Task: estimate the band alignment in G0W0 (on r²SCAN's bands) result for the (0001) face of ZrNCl (zirconium nitride chloride) (space group P3̄m1).
Answer: ionisation energy of the most stable surface (G₀W₀) 9.34 eV and G0W0 electron affinity 6.67 eV

Task: estimate the band alignment in G0W0 (on r²SCAN's bands) result for the OsMgSrO₆(0001) surface (space group P3̄1c).
Answer: ionisation energy of the most stable surface (G₀W₀) 5.95 eV and G0W0 electron affinity 3.24 eV